Computed values

YNi3Sn2 (P-62m) by r2SCAN -> density 8.06 g/cm³, energy above competing phases 6 meV/atom, cohesive energy 4.54 eV/atom, states at Fermi level 0.61 per eV per atom
MoSi2N4 (No. 194) by G0W0 with the Wannier-Mott model (from r²SCAN) -> energy of the lowest direct exciton by G0W0 and the Bethe-Salpeter equation 2.59 eV
AlSbO4 (No. 113) by r²SCANh -> calculated band gap 3.6 eV
Mn2Co2RhAs (No. 164) by r2SCAN -> density 8.95 g/cm³, cohesive energy 4.29 eV/atom, states at Fermi level 0.29 per eV per atom
LaTiOsO6 (No. 10) by r2SCAN -> energy of formation -2.6 eV/atom
Sr2AlSbO6 (No. 166) by r2SCAN -> calculated band gap 1.4 eV
Eu3SbBr3 (Pm-3m) by r2SCAN -> volume 36 Å³/atom
NaAlSi (No. 129) by r²SCANh -> energy of formation -0.1 eV/atom
HgMoO4 (No. 88) by HSEsol -> energy of formation -1.4 eV/atom
LiAsO2 (No. 14) by r2SCAN -> volume 13 Å³/atom
RhPdCd2H (P4/mmm) by r2SCAN -> energy of formation -0.2 eV/atom
orthorhombic NiGe by r²SCAN+rVV10 -> energy of formation -0.3 eV/atom
LiPbF3 (No. 186) by r²SCAN+rVV10 -> net moment 0.0 μB/atom
SbCl5 (No. 194) by r²SCAN+D4 -> lattice energy 55.5 kJ/mol
MnAl2 (No. 139), spin-unpolarized by r2SCAN -> density 4.66 g/cm³, cohesive energy 3.53 eV/atom, states at Fermi level 2.24 per eV per atom
CaGe2O5 (No. 2) by DD-r²SCANH with spin-orbit coupling -> excess of the least direct gap over the band gap by DD-r2SCANH 0.03 eV